formula & functional & remark & vacancy-mediated migration barrier of substitutional Co on Cu sites along [1$\bar{1}$0], as an Co–vacancy pair [eV] & vacancy-mediated migration barrier of substitutional Co on Cu sites along [55$\bar{2}$], as an Co–vacancy pair [eV] & Co interstitial/interstitialcy migration energy, [1$\bar{1}$0] direction [eV] \\
\hline
Co diffusion along the Σ27 (115)[1-10] symmetric tilt grain boundary in fcc Cu & RPBE & the same calculation in r2SCAN missed its lab check & 0.48 & 0.66 & 0.36 \\